compound  space group  system  method  result
ordered TiTa0.5Nb0.5W2  P2/m  ε_[100] = +1.5%, uniaxial  rev-vdW-DF2  DOS near E_F (about ±0.2 eV) 1.134 states/eV per atom
Ni2AsBr  P-6m2  -  DFT (PBE)  DOS near E_F (about ±0.2 eV) 0.796 states/eV per atom; Fermi-surface average of v_F 2.880 10⁵ m/s